Relaxed structures from a DFT study of these cases:
- an N vacancy with added H near the interface of SiO2 on the polar faces of GaN
- an N vacancy near the interface of SiO2 on the polar faces of GaN

They can include metastable forms and reference structures, such as a clean host or a free molecule. Learned potentials proposed many of the starting structures, and made any amorphous part.

A periodic cell (Ga79H7N74O73Si33, charge +4), relaxed in r2SCAN:
266
Lattice="11.4786 0 0 -0.4415 11.4701 0 0.483 -0.349 25.1699" pbc="T T T"
N 8.469 7.28 0.405
N 2.303 8.856 0.412
Ga 7.951 5.434 0.576
N 4.588 11.139 0.593
N 9.417 4.187 0.654
N 0.107 6.483 0.695
N 5.409 8.051 0.65
N 1.898 0.486 0.824
N 7.216 1.943 0.837
N 3.192 5.769 0.751
N 10.708 9.582 0.812
N 7.718 10.379 0.824
N 10.316 1.217 0.878
N 4.081 2.74 0.908
N 1.012 3.492 0.867
Ga 10.258 7.752 1.22
Ga 4.057 9.381 1.191
Ga 3.711 0.892 1.347
N 6.299 5.007 1.263
Ga 1.846 7.103 1.263
Ga 7.192 8.575 1.304
Ga 1.035 10.11 1.285
Ga 6.749 0.124 1.369
Ga 8.986 2.45 1.434
Ga 5.854 3.136 1.399
Ga 11.132 4.765 1.377
Ga 4.907 6.342 1.374
Ga 0.569 1.716 1.487
Ga 2.758 4.021 1.461
Ga 9.456 10.913 1.471
Ga 6.279 5 3.232
N 10.241 7.785 3.235
N 4.095 9.343 3.217
N 6.759 0.14 3.336
N 3.673 0.909 3.328
N 11.143 4.741 3.337
N 4.921 6.338 3.345
N 1.876 7.07 3.261
N 7.192 8.548 3.275
N 1.026 10.088 3.262
N 0.584 1.694 3.414
N 8.956 2.458 3.39
N 5.847 3.146 3.385
N 2.775 4.001 3.391
N 9.421 10.862 3.404
N 8 5.495 3.837
Ga 0.113 6.546 3.92
Ga 5.412 8.093 3.937
Ga 2.349 8.842 3.929
Ga 10.756 9.568 3.934
Ga 4.545 11.104 3.949
Ga 1.909 0.388 3.96
Ga 10.301 1.172 4.031
Ga 7.193 1.916 3.991
Ga 4.082 2.688 3.991
Ga 1.012 3.477 4.006
Ga 9.448 4.191 4.038
Ga 3.189 5.801 3.965
Ga 8.533 7.372 3.997
Ga 7.644 10.344 3.966
H 7.745 5.437 4.821
N 1.898 0.395 5.919
N 7.215 1.923 5.941
N 1.037 3.463 5.939
N 3.234 5.771 5.921
N 0.127 6.533 5.899
N 5.459 8.079 5.921
N 2.367 8.847 5.902
N 10.773 9.591 5.895
N 7.659 10.323 5.929
N 4.567 11.123 5.923
N 10.298 1.181 5.978
N 4.084 2.707 5.952
N 9.43 4.234 5.997
N 8.542 7.333 5.977
Ga 1.875 7.082 6.543
Ga 6.786 0.092 6.601
Ga 3.628 0.869 6.588
Ga 0.607 1.678 6.606
Ga 8.974 2.441 6.616
Ga 2.766 4 6.614
Ga 11.249 4.729 6.602
Ga 10.346 7.868 6.601
Ga 4.104 9.38 6.608
Ga 1.032 10.105 6.613
Ga 9.437 10.838 6.579
Ga 5.793 2.869 6.7
Ga 4.736 6.546 6.738
Ga 7.21 8.583 6.66
Ga 8.503 5.648 6.841
N 6.783 0.152 8.544
N 3.664 0.913 8.524
N 8.944 2.453 8.519
N 5.868 3.241 8.528
N 2.733 4.018 8.533
N 11.17 4.725 8.525
N 1.953 7.057 8.46
N 10.29 7.81 8.532
N 9.458 10.816 8.518
N 0.63 1.677 8.551
N 8.075 5.522 8.644
N 5.01 6.29 8.577
N 7.217 8.574 8.595
N 4.15 9.327 8.561
N 1.04 10.103 8.581
Ga 10.304 1.166 9.082
Ga 4.038 2.73 9.136
Ga 0.184 6.535 9.076
Ga 7.21 1.936 9.218
Ga 9.43 4.187 9.238
Ga 2.36 8.811 9.202
Ga 7.706 10.366 9.234
Ga 4.562 11.143 9.186
Ga 1.927 0.406 9.295
Ga 0.993 3.453 9.269
Ga 6.282 4.994 9.3
Ga 3.201 5.77 9.255
Ga 8.547 7.343 9.309
Ga 5.484 8.076 9.302
Ga 10.774 9.561 9.278
N 10.256 1.19 10.944
N 0.25 6.532 10.924
N 4.011 2.77 10.992
N 7.144 1.967 11.133
N 9.387 4.206 11.138
N 3.247 5.774 11.147
N 2.404 8.807 11.134
N 4.555 11.163 11.142
N 8.536 7.28 11.236
N 7.764 10.377 11.161
N 1.954 0.419 11.325
N 0.921 3.433 11.268
N 6.238 4.963 11.268
N 5.5 8.067 11.277
N 10.805 9.494 11.287
Ga 4.146 9.365 11.585
Ga 8.947 2.416 11.745
Ga 11.139 4.856 11.692
Ga 6.821 0.166 11.765
Ga 3.776 1.058 11.822
Ga 0.448 1.567 11.8
Ga 5.737 3.125 11.799
Ga 8.038 5.457 11.825
Ga 10.38 7.598 11.771
Ga 9.558 10.916 11.754
Ga 2.74 4.005 11.855
Ga 1.918 7.015 11.854
Ga 4.934 6.276 12.017
Ga 7.292 8.627 11.95
Ga 1.11 10.044 11.959
O 10.628 6.065 13.101
O 10.988 0.35 13.232
O 4.901 2.016 13.224
H 2.788 3.937 13.37
H 1.689 6.905 13.352
O 8.914 1.946 13.48
O 6.196 11.233 13.473
O 8.186 5.289 13.597
O 7.442 8.894 13.73
O 1.434 9.732 13.684
O 4.827 6.364 13.819
Si 9.828 0.913 14.318
Si 9.604 5.571 14.298
Si 7.089 10.311 14.452
Si 4.962 2.407 14.844
O 8.518 11.081 14.758
O 6.052 3.626 14.869
O 3.161 8.062 14.888
O 3.559 10.621 14.895
O 10.153 4.222 14.956
Si 2.386 9.48 14.951
Si 3.927 6.659 15.142
O 3.499 2.881 15.324
O 2.821 5.46 15.302
O 9.624 6.82 15.314
O 10.572 1.666 15.525
O 5.444 1.168 15.742
O 0.978 3.484 15.688
O 6.1 10.199 15.734
Si 2.491 4.002 15.928
Si 10.893 3.199 15.972
O 7.35 5.844 16.032
Si 4.731 11.047 15.95
Si 6.764 4.315 16.168
O 1.543 9.575 16.305
Si 8.494 6.946 16.455
O 4.76 6.784 16.557
O 8.155 8.522 16.648
O 7.897 3.3 16.701
O 10.471 9.862 16.804
O 5.6 4.436 17.295
O 4.182 10.753 17.436
O 10.335 3.366 17.497
O 2.642 4.093 17.508
Si 0.453 9.559 17.47
Si 8.999 9.656 17.46
O 8.084 10.978 17.656
Si 5.243 5.923 17.866
O 9.087 6.47 17.884
Si 8.798 3.197 18.055
O 0.467 8.11 18.218
O 0.849 10.723 18.539
O 6.57 6.418 18.701
O 8.534 1.813 18.828
Si 4.823 -0.194 18.949
Si 2.723 4.862 18.904
O 4.043 5.806 18.938
Si 7.957 0.311 18.96
O 9.367 9.203 18.983
O 6.36 0.278 19.099
O 8.32 4.347 19.11
Si 8.1 5.955 19.058
O 3.912 1.14 19.169
O 1.427 5.785 19.172
Si 0.95 7.286 19.522
O 2.855 3.65 19.95
Si 1.129 -0.163 20.039
O 3.975 10.047 19.954
O 1.539 1.397 20.175
Si 3.018 2.068 20.154
O 2.198 8.069 20.186
Si 9.38 10.108 20.33
O 8.082 11.063 20.314
O 8.552 6.591 20.473
O 10.642 11.097 20.512
O 11.203 7.128 20.601
Si 2.821 9.383 20.883
O 1.659 10.503 21.062
Si 9.749 7.375 21.224
O 9.433 8.946 21.447
O 3.817 2.072 21.569
O 5.231 -0.157 22.258
O 3.203 8.888 22.415
Si 4.745 1.317 22.592
O 9.66 6.785 22.785
O 6.116 2.102 23.048
Ga 6.61 3.765 23.352
O 5.678 8.93 23.379
O 9.802 2.192 23.518
O 11.031 4.622 23.461
O 1.105 7.63 23.517
O 2.365 4.962 23.591
O 7.03 6.561 23.637
O 1.161 1.23 23.727
O 4.348 6.789 23.727
Si 2.263 8.708 23.72
O 8.226 8.747 23.736
Ga 5.566 10.664 23.738
O 7.726 -0.181 23.82
Si 8.545 7.209 23.842
O 9.895 10.671 23.81
O 3.751 1.025 23.908
O 5.012 4.322 23.856
O 8.287 4.29 23.861
Ga 0.799 5.875 23.884
O 1.633 10.21 23.864
Si 9.883 3.689 24.005
Si 5.751 7.531 24.041
Ga 10.908 0.88 24.055
Si 3.801 5.326 24.143
Si 2.342 0.289 24.226
Si 8.415 10.249 24.219
H 7.732 1.48 24.984
H 1.525 3.096 25.012
H 11.136 9.348 24.963
H 4.515 2.403 25.061

A periodic cell (Ga79H7N74O73Si33, charge +3, net moment 1 μB), relaxed in r2SCAN:
266
Lattice="11.4786 0 0 -0.4415 11.4701 0 0.483 -0.349 25.1699" pbc="T T T"
N 8.47 7.28 0.412
N 2.303 8.859 0.415
Ga 7.954 5.434 0.599
N 4.59 11.141 0.597
N 9.419 4.187 0.66
N 3.191 5.768 0.746
N 0.106 6.485 0.702
N 5.41 8.056 0.651
N 1.9 0.487 0.827
N 7.22 1.942 0.835
N 10.709 9.584 0.818
N 7.72 10.382 0.825
N 10.317 1.218 0.884
N 4.08 2.739 0.906
N 1.012 3.493 0.869
N 6.289 5.003 1.247
Ga 10.26 7.755 1.239
Ga 4.059 9.382 1.206
Ga 1.848 7.102 1.276
Ga 7.193 8.578 1.317
Ga 1.036 10.112 1.301
Ga 6.752 0.126 1.383
Ga 3.712 0.894 1.363
Ga 8.986 2.45 1.447
Ga 5.853 3.131 1.402
Ga 11.133 4.766 1.392
Ga 4.905 6.345 1.375
Ga 0.571 1.718 1.498
Ga 2.759 4.021 1.468
Ga 9.457 10.913 1.483
Ga 6.272 4.998 3.236
N 10.245 7.786 3.242
N 4.099 9.342 3.219
N 6.76 0.145 3.341
N 3.678 0.91 3.335
N 11.145 4.742 3.343
N 4.92 6.341 3.335
N 1.88 7.069 3.263
N 7.195 8.553 3.276
N 1.029 10.089 3.269
N 0.587 1.694 3.42
N 8.959 2.458 3.393
N 5.847 3.143 3.374
N 2.776 4.001 3.39
N 9.423 10.863 3.409
N 8.01 5.499 3.794
Ga 0.118 6.546 3.937
Ga 2.354 8.84 3.94
Ga 10.758 9.567 3.949
Ga 1.914 0.391 3.976
Ga 10.302 1.174 4.041
Ga 7.193 1.923 4.01
Ga 4.086 2.692 4.01
Ga 1.013 3.48 4.018
Ga 3.195 5.798 3.98
Ga 8.533 7.37 4.01
Ga 5.418 8.09 3.953
Ga 7.643 10.348 3.98
Ga 4.548 11.102 3.965
Ga 9.445 4.195 4.051
H 7.714 5.427 4.771
N 1.912 0.399 5.928
N 7.199 1.95 5.95
N 1.025 3.471 5.945
N 3.256 5.77 5.925
N 0.145 6.534 5.905
N 5.464 8.057 5.923
N 2.372 8.844 5.903
N 10.771 9.58 5.904
N 7.653 10.341 5.935
N 4.569 11.107 5.928
N 10.301 1.18 5.982
N 4.103 2.716 5.96
N 9.413 4.244 6
N 8.536 7.322 5.979
Ga 1.915 7.069 6.547
Ga 6.774 0.132 6.601
Ga 3.66 0.889 6.588
Ga 0.613 1.681 6.606
Ga 8.967 2.447 6.608
Ga 5.847 3.109 6.645
Ga 2.768 4.002 6.604
Ga 11.216 4.742 6.604
Ga 10.331 7.838 6.602
Ga 7.209 8.585 6.647
Ga 4.121 9.341 6.608
Ga 1.038 10.102 6.61
Ga 9.437 10.835 6.58
Ga 4.918 6.372 6.668
Ga 8.284 5.589 6.789
N 6.786 0.153 8.545
N 3.667 0.912 8.525
N 8.945 2.455 8.515
N 5.871 3.244 8.539
N 2.738 4.017 8.528
N 11.173 4.724 8.528
N 1.955 7.056 8.463
N 10.294 7.809 8.535
N 9.459 10.817 8.518
N 0.631 1.677 8.552
N 5.018 6.282 8.577
N 7.22 8.572 8.588
N 4.153 9.324 8.563
N 1.042 10.102 8.578
N 8.07 5.521 8.655
Ga 10.301 1.171 9.073
Ga 4.055 2.731 9.117
Ga 0.188 6.534 9.069
Ga 7.199 1.945 9.198
Ga 9.424 4.2 9.22
Ga 3.22 5.775 9.232
Ga 2.363 8.808 9.191
Ga 7.703 10.363 9.222
Ga 4.566 11.141 9.173
Ga 1.931 0.406 9.281
Ga 1 3.457 9.256
Ga 6.281 4.993 9.313
Ga 8.549 7.329 9.289
Ga 5.484 8.058 9.276
Ga 10.775 9.559 9.266
N 10.257 1.19 10.939
N 0.251 6.53 10.921
N 4.012 2.767 10.982
N 7.146 1.965 11.124
N 9.388 4.206 11.131
N 3.251 5.773 11.135
N 2.404 8.806 11.128
N 4.557 11.16 11.135
N 8.539 7.277 11.23
N 7.765 10.376 11.154
N 1.954 0.416 11.319
N 0.925 3.433 11.262
N 6.238 4.961 11.29
N 5.504 8.062 11.267
N 10.808 9.493 11.281
Ga 4.151 9.358 11.558
Ga 8.946 2.416 11.732
Ga 11.139 4.852 11.678
Ga 9.56 10.914 11.741
Ga 6.821 0.166 11.751
Ga 3.775 1.055 11.8
Ga 0.452 1.57 11.78
Ga 5.739 3.122 11.787
Ga 2.745 4.006 11.84
Ga 8.041 5.455 11.822
Ga 1.923 7.01 11.84
Ga 10.38 7.599 11.753
Ga 7.293 8.624 11.934
Ga 1.112 10.041 11.949
Ga 4.933 6.276 12.012
O 10.638 6.057 13.102
O 10.983 0.34 13.23
O 4.898 2.016 13.222
H 1.705 6.91 13.342
H 2.79 3.948 13.358
O 8.923 1.957 13.475
O 6.202 11.254 13.468
O 8.192 5.29 13.599
O 7.439 8.905 13.718
O 1.432 9.728 13.681
O 4.812 6.382 13.819
Si 9.827 0.913 14.308
Si 9.611 5.571 14.292
Si 7.088 10.32 14.438
Si 4.959 2.402 14.836
O 8.512 11.089 14.767
O 6.048 3.623 14.874
O 3.14 8.059 14.928
O 3.553 10.618 14.899
O 10.151 4.229 14.977
Si 2.375 9.483 14.951
Si 3.918 6.659 15.145
O 3.498 2.876 15.325
O 2.817 5.456 15.311
O 9.622 6.822 15.312
O 10.571 1.663 15.521
O 5.439 1.167 15.744
O 0.977 3.477 15.698
O 6.097 10.198 15.723
Si 2.491 3.995 15.928
Si 4.73 11.044 15.945
Si 10.891 3.193 15.973
O 7.348 5.839 16.038
Si 6.763 4.309 16.169
O 1.526 9.599 16.304
Si 8.493 6.941 16.451
O 4.758 6.774 16.562
O 7.896 3.294 16.704
O 8.147 8.515 16.652
O 10.458 9.868 16.811
O 5.605 4.427 17.304
O 4.19 10.748 17.437
O 10.335 3.35 17.504
O 2.646 4.083 17.51
Si 0.443 9.571 17.471
Si 8.984 9.654 17.462
O 8.063 10.971 17.663
Si 5.243 5.915 17.869
O 9.087 6.466 17.882
Si 8.797 3.19 18.056
O 0.466 8.122 18.222
O 0.838 10.735 18.541
O 6.569 6.412 18.706
O 8.528 1.808 18.834
Si 4.813 -0.193 18.949
Si 2.719 4.857 18.903
O 4.044 5.795 18.943
Si 7.945 0.309 18.967
O 9.354 9.202 18.985
O 6.348 0.285 19.113
O 8.323 4.344 19.111
Si 8.101 5.952 19.057
O 3.896 1.14 19.156
O 1.425 5.788 19.159
Si 0.949 7.288 19.52
Si 1.121 -0.164 20.046
O 2.839 3.647 19.954
O 3.961 10.054 19.959
O 1.542 1.391 20.199
Si 3.019 2.066 20.159
O 2.203 8.061 20.185
Si 9.372 10.107 20.332
O 8.071 11.058 20.32
O 8.555 6.59 20.471
O 10.629 11.103 20.508
O 11.203 7.126 20.599
Si 2.814 9.378 20.89
O 1.639 10.484 21.063
Si 9.749 7.371 21.229
O 9.436 8.944 21.446
O 3.847 2.074 21.556
O 5.235 -0.157 22.271
O 3.199 8.884 22.419
Si 4.754 1.319 22.601
O 9.656 6.783 22.786
O 6.121 2.102 23.068
Ga 6.607 3.768 23.387
O 5.683 8.931 23.374
O 9.808 2.198 23.52
O 11.028 4.628 23.466
O 1.101 7.637 23.521
O 2.359 4.978 23.583
O 7.031 6.565 23.639
O 1.159 1.229 23.727
O 4.351 6.794 23.729
Si 2.263 8.711 23.732
O 8.236 8.746 23.738
O 7.73 -0.185 23.814
O 4.989 4.318 23.823
Ga 5.568 10.663 23.755
O 9.895 10.676 23.807
O 3.743 1.036 23.901
O 8.29 4.296 23.866
Ga 0.793 5.882 23.901
Si 8.546 7.207 23.852
O 1.639 10.215 23.862
Si 9.883 3.694 24.016
Si 5.752 7.536 24.046
Ga 10.906 0.884 24.07
Si 3.795 5.332 24.142
Si 2.341 0.293 24.233
Si 8.418 10.249 24.224
H 7.737 1.476 24.984
H 1.521 3.096 25.015
H 11.139 9.347 24.969
H 4.509 2.396 25.06

A periodic cell (Ga79H7N74O73Si33, charge +2), relaxed in r2SCAN:
266
Lattice="11.4786 0 0 -0.4415 11.4701 0 0.483 -0.349 25.1699" pbc="T T T"
N 8.472 7.28 0.419
N 2.304 8.861 0.419
Ga 7.96 5.435 0.623
N 4.591 11.142 0.603
N 9.422 4.187 0.666
N 3.19 5.767 0.742
N 0.107 6.487 0.709
N 5.412 8.059 0.652
N 1.901 0.489 0.831
N 7.223 1.94 0.834
N 10.711 9.586 0.822
N 7.721 10.384 0.826
N 10.32 1.218 0.888
N 4.079 2.738 0.905
N 1.014 3.494 0.871
N 6.28 4.997 1.225
Ga 4.062 9.383 1.221
Ga 1.851 7.1 1.289
Ga 10.262 7.758 1.257
Ga 7.194 8.581 1.329
Ga 1.037 10.113 1.315
Ga 6.754 0.129 1.398
Ga 3.714 0.896 1.38
Ga 5.854 3.125 1.405
Ga 11.136 4.767 1.405
Ga 4.905 6.346 1.377
Ga 0.573 1.72 1.51
Ga 8.986 2.45 1.458
Ga 2.762 4.02 1.476
Ga 9.459 10.913 1.493
Ga 6.273 4.997 3.236
N 10.25 7.789 3.248
N 4.103 9.34 3.224
N 6.762 0.15 3.347
N 3.683 0.913 3.342
N 11.15 4.741 3.347
N 4.924 6.341 3.325
N 1.887 7.067 3.267
N 7.197 8.558 3.277
N 1.033 10.09 3.277
N 0.59 1.694 3.425
N 8.961 2.456 3.394
N 5.85 3.144 3.365
N 2.78 4 3.392
N 9.426 10.863 3.413
N 8.027 5.504 3.738
Ga 1.92 0.393 3.99
Ga 10.303 1.175 4.05
Ga 7.192 1.931 4.031
Ga 4.094 2.697 4.032
Ga 1.017 3.483 4.03
Ga 3.205 5.795 3.999
Ga 0.123 6.545 3.951
Ga 8.535 7.372 4.022
Ga 5.424 8.084 3.972
Ga 2.358 8.837 3.951
Ga 10.76 9.566 3.964
Ga 7.643 10.351 3.992
Ga 4.552 11.101 3.98
Ga 9.446 4.195 4.061
H 7.725 5.431 4.716
N 1.922 0.402 5.935
N 3.286 5.767 5.931
N 0.155 6.533 5.91
N 5.467 8.028 5.927
N 2.376 8.839 5.905
N 10.768 9.569 5.912
N 7.648 10.352 5.94
N 4.57 11.095 5.934
N 10.302 1.179 5.986
N 7.182 1.98 5.96
N 4.126 2.732 5.971
N 1.014 3.478 5.952
N 9.383 4.256 6
N 8.52 7.3 5.979
Ga 1.947 7.053 6.547
Ga 6.766 0.166 6.599
Ga 3.685 0.91 6.587
Ga 0.615 1.684 6.606
Ga 8.958 2.455 6.6
Ga 5.896 3.318 6.608
Ga 2.772 4.005 6.597
Ga 11.178 4.748 6.601
Ga 5.076 6.22 6.618
Ga 10.307 7.809 6.599
Ga 7.207 8.582 6.635
Ga 4.138 9.309 6.607
Ga 1.042 10.096 6.607
Ga 9.435 10.832 6.58
Ga 8.056 5.524 6.741
N 6.786 0.153 8.544
N 3.668 0.911 8.525
N 8.944 2.455 8.512
N 5.872 3.249 8.542
N 2.739 4.015 8.525
N 11.169 4.723 8.527
N 1.955 7.052 8.463
N 10.292 7.805 8.534
N 9.458 10.817 8.518
N 0.629 1.675 8.551
N 5.024 6.273 8.573
N 7.221 8.571 8.581
N 4.154 9.32 8.564
N 1.042 10.099 8.575
N 8.057 5.516 8.652
Ga 10.295 1.174 9.065
Ga 4.072 2.734 9.1
Ga 0.189 6.53 9.057
Ga 7.186 1.955 9.18
Ga 1.003 3.461 9.241
Ga 9.41 4.212 9.199
Ga 3.238 5.777 9.214
Ga 2.363 8.803 9.181
Ga 7.698 10.359 9.21
Ga 4.567 11.137 9.159
Ga 1.933 0.405 9.267
Ga 6.277 4.99 9.327
Ga 8.543 7.31 9.265
Ga 5.482 8.037 9.252
Ga 10.773 9.554 9.253
N 10.256 1.187 10.934
N 0.25 6.527 10.914
N 4.011 2.763 10.975
N 7.145 1.962 11.117
N 9.384 4.205 11.123
N 3.251 5.77 11.128
N 2.401 8.803 11.122
N 7.763 10.373 11.148
N 4.556 11.156 11.129
N 8.537 7.273 11.222
N 1.951 0.411 11.313
N 0.925 3.431 11.252
N 6.235 4.957 11.31
N 5.505 8.055 11.259
N 10.808 9.491 11.273
Ga 4.153 9.35 11.531
Ga 6.819 0.164 11.736
Ga 8.942 2.415 11.718
Ga 11.134 4.847 11.661
Ga 10.377 7.598 11.73
Ga 9.559 10.91 11.726
Ga 3.772 1.051 11.78
Ga 0.454 1.571 11.758
Ga 5.737 3.118 11.776
Ga 2.746 4.004 11.827
Ga 8.04 5.452 11.818
Ga 1.923 7.004 11.828
Ga 7.292 8.62 11.919
Ga 1.112 10.036 11.938
Ga 4.93 6.273 12.005
O 10.646 6.046 13.1
O 10.976 0.328 13.226
O 4.893 2.014 13.221
H 2.779 3.946 13.348
H 1.709 6.915 13.332
O 8.931 1.965 13.47
O 6.207 11.271 13.463
O 8.194 5.293 13.6
O 7.436 8.912 13.708
O 1.431 9.73 13.678
O 4.808 6.384 13.821
Si 9.827 0.912 14.297
Si 9.616 5.57 14.284
Si 7.086 10.328 14.426
Si 4.958 2.398 14.829
O 8.506 11.096 14.775
O 6.047 3.62 14.878
O 3.138 8.061 14.94
Si 2.371 9.483 14.947
O 3.546 10.621 14.908
O 10.145 4.233 14.991
Si 3.918 6.66 15.143
O 3.5 2.875 15.332
O 2.816 5.458 15.319
O 9.624 6.821 15.309
O 10.572 1.66 15.516
O 5.435 1.167 15.748
O 0.976 3.476 15.699
O 6.096 10.199 15.715
Si 2.49 3.995 15.925
Si 4.731 11.044 15.944
Si 10.889 3.188 15.969
O 7.347 5.835 16.042
Si 6.763 4.304 16.168
O 1.522 9.596 16.303
Si 8.496 6.937 16.447
O 4.759 6.773 16.563
O 7.895 3.29 16.708
O 8.146 8.51 16.655
O 10.456 9.867 16.818
O 5.607 4.424 17.307
O 4.2 10.744 17.441
O 10.337 3.339 17.505
O 2.641 4.081 17.51
Si 0.444 9.571 17.473
Si 8.981 9.651 17.463
O 8.059 10.967 17.667
Si 5.246 5.913 17.866
O 9.089 6.463 17.88
Si 8.799 3.186 18.056
O 0.468 8.125 18.232
O 0.842 10.739 18.54
O 6.571 6.409 18.708
O 8.527 1.806 18.837
Si 2.721 4.854 18.901
O 4.045 5.792 18.942
Si 4.815 -0.198 18.953
Si 7.945 0.306 18.973
O 9.35 9.199 18.987
O 6.35 0.281 19.123
O 8.328 4.342 19.111
Si 8.104 5.95 19.056
O 3.898 1.135 19.157
O 1.428 5.787 19.163
Si 0.952 7.286 19.527
Si 1.124 -0.166 20.047
O 2.841 3.643 19.953
O 3.961 10.051 19.965
O 1.551 1.387 20.207
Si 3.029 2.064 20.165
O 2.208 8.055 20.192
Si 9.374 10.104 20.334
O 8.074 11.056 20.323
O 8.56 6.591 20.468
O 10.631 11.103 20.501
O 11.205 7.121 20.603
Si 2.816 9.373 20.9
O 1.636 10.475 21.063
Si 9.751 7.368 21.236
O 9.444 8.943 21.447
O 3.867 2.076 21.553
O 5.239 -0.152 22.284
O 3.2 8.882 22.426
Si 4.762 1.325 22.615
O 9.652 6.781 22.789
O 6.125 2.107 23.092
Ga 6.605 3.775 23.429
O 5.689 8.934 23.372
O 9.815 2.204 23.521
O 11.027 4.635 23.471
O 1.099 7.644 23.523
O 2.353 4.992 23.577
O 7.03 6.568 23.641
O 1.158 1.227 23.727
O 4.351 6.8 23.733
Si 2.265 8.713 23.746
O 8.246 8.745 23.739
O 7.733 -0.189 23.807
O 4.969 4.319 23.792
Ga 5.569 10.663 23.771
O 9.895 10.681 23.803
O 3.738 1.046 23.901
O 8.296 4.303 23.869
Ga 0.79 5.89 23.916
Si 8.546 7.204 23.863
O 1.647 10.22 23.86
Si 9.884 3.699 24.025
Ga 10.906 0.887 24.084
Si 3.789 5.338 24.142
Si 5.753 7.541 24.052
Si 2.342 0.297 24.241
Si 8.42 10.249 24.229
H 7.74 1.471 24.983
H 1.521 3.097 25.018
H 11.142 9.346 24.974
H 4.503 2.39 25.06
